Calculated properties

c-indium(III) oxide, Zr replacing In paired with the O self-interstitial, charge state 0, total spin 1/2, In site with CN = 6 (avg. In–O 2.19 Å), point group ≈ C1 / DFT-HSE06 (remark: this charge is never the stable one) / summed spin population Σρ(In) -0.01 electrons / summed spin population Σρ(O) 1.03 electrons / summed spin population Σρ(Zr) -0.02 electrons
ionization equilibrium [Mn(C2H7O7P2)(H2O)4]⁺ ⇌ H⁺ + [Mn(C2H6O7P2)(H2O)4] in aqueous media, ligand, in any protonation state: 1-hydroxyethane-1,1-diphosphonate / PBE0-D3(BJ)/SMD//B3LYP-D4 with 12 explicit outer waters (remark: the same calculation in ωB97M-V/SMD missed its lab check; the method's mean absolute error on like measurements is 2.2 log units; a species often fell apart among outer waters) / acid ionization constant (pK_a) at 25 °C 0.4
Sb-site-doped InSb (F-43m) with 2.3×10²⁰ Bi atoms per cm³ (1.56% of that sublattice), ordered neutral dopants, r2SCAN+rVV10 lattice parameters of the pristine host, spin-orbit coupling neglected / DFT-r2SCAN (remark: not checked against measurements) / conduction-band velocity normalised to the undoped value, after correction for supercell folding, at the energy to which one electron per dopant would fill the band 1 / unfolded conduction band (CB) weight at the Fermi level for an electron density equal to the dopant density 100 % / proportion of conduction-band wavefunction weight on Bi sites at E_F assuming one electron per dopant 0.8 % / CB weight on replaced host atom (undoped, at E_F for n = N_dopant) 0.7 %
amorphous gallium-zinc oxide (5:1 Ga:Zn), metal atom (of those within 4 Å) whose 1s level changes most at interstitial H (charge +1) / r2SCAN ΔSCF (remark: not checked against measurements; a learned potential made the glass; without the cell's charged background, about 0.2 eV higher per unit of positive charge; some sites include a lasting rearrangement of the glass) / mean Ga 2p core-level binding-energy shift over 22 Ga sites (relative to the Ga mean in the defect-free film) 0.31 eV / lowest Ga 2p chemical shift from the mean gallium binding energy in the defect-free film (22 sites where the atom is gallium) -0.23 eV / Ga 2p core-level shift (CLS) from the mean Ga 2p BE of the defect-free film, maximum across the 22 sites that are Ga 0.69 eV / Ga 2p core-level shift (CLS) averaged over the 16 sites with 4 O as bonded neighbours and referenced to the mean Ga binding energy in the defect-free film 0.37 eV / Ga 2p core-level shift (CLS) averaged over the 5 sites with 5 O as bonded neighbours and referenced to the mean Ga binding energy in the defect-free film 0.18 eV / mean Zn 2p core-level binding-energy shift over 11 Zn sites (relative to the Zn mean in the defect-free film) 0.23 eV
cubic gallium(III) arsenide, Ga on the As site, ground-state configuration in each charge state / DD-r2SCAN / charge-state -1 relaxation volume, Fermi level pinned to the valence band edge 4.7 Å3 / charge-state -1 relaxation volume, Fermi level pinned to the conduction band edge -13.5 Å3 / dE_f/dε_∥ ((001) biaxial strain, tension positive, charge state -1, E_F = E_VBM) -25 meV/% / rate of change of the formation energy with uniaxial-stress tensile strain along [110], q = -1, Fermi energy at the valence band edge, lowest value over orientations -33 meV/% / strain coefficient of the formation energy (tension positive) for uniaxial loading along [110] with free lateral relaxation, most positive over orientations, charge -1, Fermi level at E_V 8 meV/%
reactant complex of the gas-phase ligand exchange Mo((CH3)3CN)2(N(CH3)2)2 + BH3 → MoH((CH3)3CN)2(N(CH3)2) + BH2N(CH3)2, spin-zero state / ωB97X-D3(BJ) / scissile Mo–N bond distance 2.16 angstrom / MBO of the Mo–N bond that breaks in the reaction 0.38 / scissile B–H bond distance 1.24 angstrom / MBO of the B–H bond that breaks in the reaction 0.82 / Mo-H bond distance (bond that forms during the reaction) 2.29 angstrom / bond order (Mayer) of the Mo–H bond formed on going from reactants to products 0.14
N-adsorbed Rh(111) (θ = 5.4 N/nm², initially adsorbate-free surface), 0.75 nm² supercell / r2SCAN+rVV10 (remark: r2SCAN+rVV10's magnetism here may be an artefact) / initial-state mean Bader charge of the surface rhodium atoms that go on to bond 1 added N -0.05 e / mean atoms-in-molecules (AIM) Bader charge after the modification for surface Rh having 1 added N in its coordination shell 0.21 e / ⟨d(Rh–Rh)⟩ of the intact back bonds before modification for surface Rh bonded to 1 of the added N atoms 2.668 angstrom / mean Rh–Rh back-bond length after modification, intact back bonds of surface Rh bonded to 1 added N 2.692 angstrom
orthorhombic (Pca2_1) Hf0.5Zr0.5O2(001) ferroelectric capacitor with O-terminated IrO2(100) electrodes at zero bias, 8 cation planes thick, ordered alloy, rutile IrO2 strained to fit the film, abrupt single-domain model, polarization counted from cubic fluorite, with 1/2 O removed and 1/2 F added for each outermost cation at its top interface, polarized away from the top interface / PBEsol on r2SCAN+rVV10 geometries (remark: not checked against measurements; the reference film became distorted at an interface) / n-type Schottky barrier shift at the top interface with respect to the stoichiometric case -0.73 eV
a-Al2O3 (7.2 OH/nm²), O atom (bonded to C and Si; accepting an H bond from N, accepting an H bond from O) of intact adsorbed (3-aminopropyl)triethoxysilane, 0.45 nm⁻² coverage / r2SCAN ΔSCF on r2SCAN+rVV10 geometries (remark: not checked against measurements; one small patch, and a learned potential made the glass; the surface is metastable, as it has a lower form) / core-level O 1s binding-energy shift (relative to O bonded to C and Si in gaseous APTES) 0.35 eV / initial-state part of the O 1s shift (relative to O bonded to C and Si in gaseous APTES) 1.19 eV / final-state (screening) part of the O 1s shift (relative to O bonded to C and Si in gaseous APTES) -0.84 eV
monoclinic zirconium dioxide, Sc replacing Zr paired with a vacant O site, charge +2, spin 1/2, on the O site with 3 Zr at a mean 2.09 Å, about C1 symmetry, nucleus: Sc with 6 O at 2.04 to 2.17 Å, part of the defect, 2.17 Å from the atom with the most spin / PBEsol on HSE06 geometries / atomic spin population (Voronoi partitioning) -0.009 electrons
HF-induced splitting of SiF3-OSi(OH)3 (SiO2 model cluster) at its Si–O bond under aqueous conditions, with 1 more explicit water and 1 M etchant, adduct-forming associative path / r2SCAN-D4/SMD//B3LYP-D4 (remark: this method missed its lab check) / free energy of the pre-reaction complex with respect to the isolated reactants at 25 °C 18.2 kJ mol⁻¹ / ΔG‡(TS1) vs. separated reactants (Si–F formation + H transfer, 25 °C) 25.3 kJ mol⁻¹ / Gibbs free energy of the first intermediate (adduct) relative to the separated reactants at 25 °C 16.0 kJ mol⁻¹ / free energy of the hydrogen-transfer transition state TS2 with respect to the isolated reactants at 25 °C 17.6 kJ mol⁻¹ / relative free energy of the product complex (PC) at 25 °C, with the sum of the isolated reactants set to zero 23.3 kJ mol⁻¹
the reaction Ni(dmap)* → Ni* + dmap* on Al-terminated NiAl(100), dmap: 1-dimethylamino-2-propoxide / RPBE//rev-vdW-DF2 / activation energy from the adsorbed reactant 0.61 eV
3C-SiC:Zn (F-43m, [Zn] = 1.5×10²¹ cm⁻³, 3.12% of Si sites), neutral dopants on a regular lattice, r2SCAN cell of the dopant-free crystal, SOC off / LAK on r2SCAN geometries (remark: not checked against measurements; its carriers are neither clearly free nor bound; the valence band edge is ill-defined) / ΔE_VBM (doped − undoped, lowest sublevel, minority spin) -0.252 eV / spectral weight of the lowest-energy component of the split valence band maximum in the minority-spin channel 59 % / ΔE on doping, 2nd-lowest split VBM level (minority spin) 0.655 eV / spectral weight of the second-lowest minority-spin level derived from the valence-band edge 38 %
Si self-diffusion in bulk diamond-cubic Si, charge state 0 / DFT-r2SCAN (remark: not checked against measurements) / Si self-interstitial formation energy 4.13 eV
(CH3)2NNH2* dissociating to CH3N(CH2)NH2* + H* on Ru(0001) at 3.1 Me-amd/nm², 1.59 nm² cell, Me-amd: N,N'-dimethylacetamidinate / r2SCAN+rVV10//rev-vdW-DF2 (remark: the same calculation in rev-vdW-DF2 missed its lab check on clean surfaces' barriers) / activation energy from the adsorbed reactant 0.55 eV
O vacancy with added H near the interface of SiO2 on Si0.75Ge0.25(110) strained to Si, 0.3 angstroms inside the SiO2 (amorphous) from interface 1 / DFT-HSE06 (remark: one site in one model; this method missed its lab check) / ε(+1/0) − E_VBM, Si0.75Ge0.25 0.41 eV / ε(0/-1) − E_VBM, Si0.75Ge0.25 0.79 eV
gaseous W((CH3)3CN)2(N(CH3)2)(CH3O) / ωB97X-D3(BJ) / dipole moment 1.56 D
an NbOI2-type monolayer of NbOFCl (F above, Cl below), in a form with the cell's two metals shifted opposite ways, on the polar form's lattice / DFT-r2SCAN (remark: not checked against measurements) / total energy with respect to the polar structure 0.92 meV per 8-atom cell
cubic AlAs (aluminum arsenide) (space group No. 216), pure shear stress on the (110) plane in the [001] direction / DFT-r2SCAN (remark: on a k-mesh that may miss the band edges) / calculated energy gap E_g at a shearing strain of 17.5% 0.52 eV / calculated energy gap E_g at a shearing strain of 21% 0.27 eV / calculated energy gap E_g at a shearing strain of 24.5% 0.06 eV / calculated energy gap E_g at a shearing strain of 28% 0.00 eV / calculated energy gap E_g at a shearing strain of 28.9% 0.00 eV / calculated energy gap E_g at a shearing strain of 29.8% 0.00 eV
(Si_WV_S) pair in suspended monolayer 2H-WS2 / r2SCAN+rVV10 / ground-state charge for electron chemical potential at midgap 0.00 e
short-circuited WN(0001)/Al0.86Sc0.14N(0001)/WN(0001) capacitor with a wurtzite film and N-terminated electrodes, 8 cation planes thick, ordered alloy with zigzag chains of the rarer cation, NiAs-type WN strained to fit the film, abrupt single-domain model, at the interface that the polarization points away from / r2SCAN+rVV10 (remark: not checked against measurements; an electrode reconstructed) / interlayer spacing between the last cation layer of the film and the first electrode layer 2.14 angstrom / buckling of the first electrode layer 0.18 angstrom / total Bader charge in the interface-side half of the electrode slab -2.47 e/nm² / average Bader charge per N atom in the film's outermost N layer -1.63 e / furthest extent of the film's nitrogen beyond its last cation layer towards the electrode 0.70 angstrom
4H-silicon carbide, Ge replacing Si paired with Si on the C site, hk pair with h on the Si sublattice and k on the C sublattice, net magnetic moment 1 μB when the charge is +1 and 0 μB when it is 0 / DFT-r2SCAN (remark: the same atoms are lower as another defect; such values missed their lab check) / E_rel (q = +1, from the q = 0 geometry) 0.19 eV / S (q = +1, from the q = 0 geometry) 2.6 / effective phonon energy at charge +1, +1/0 configuration coordinate 52 meV / E_rel (q = 0, from the q = +1 geometry) 0.27 eV / S (q = 0, from the q = +1 geometry) 3.6 / effective phonon energy at charge 0, +1/0 configuration coordinate 63 meV
Ru(acac) adsorbed on Al-terminated RuAl(100) precovered with 13.6 O per nm², 1.61 nm² cell, acac: acetylacetonate / RPBE//rev-vdW-DF2 (remark: the same calculation in rev-vdW-DF2 missed its lab check on clean surfaces; the surface itself rearranges; the layer rearranges into a lower form than its reference; an adsorbed atom has sunk below the surface; the layer has a lower arrangement that the search missed; the search may have missed a lower arrangement of the layer; may include a further rebuilding of the surface) / formation energy relative to Ru(s), CH4(g), H2O(g) and H2(g) 6.05 eV
Al_1 on Ni(100) / r2SCAN+rVV10 (remark: this method missed its lab check on metal adatoms) / atomic adsorption energy with respect to the isolated atom (negative means binding) -4.618 eV